* MgAs₂O₆ (C2/m): PBEsol+U hole effective mass m_h* harmonically averaged over directions 3.032 mₑ
* V₆PbBa₂O₁₈ (C222): DFT (PBEsol) (remark: doubtful) hole effective mass m_h* harmonically averaged over directions 3.664 mₑ